Simulation summary

Q: What does HSE06+D3(BJ) give for a neutral bismuth vacancy defect (VBi) (site 3 of 3) in triclinic Sc2Bi3SbTe9 (space group P1, No. 1) (30 atoms per supercell) (remark: doubtful)?
A: The net spin moment of the cell is 1.007 μB.

Task: estimate the optB88-vdW result for a tungsten-for-tantalum substitution (WTa) in cubic Ta3Fe (space group Pm-3n, No. 223) (1 in every 24 substituted).
Answer: density of states within about 0.4 eV of the Fermi level 0.759 states/eV per atom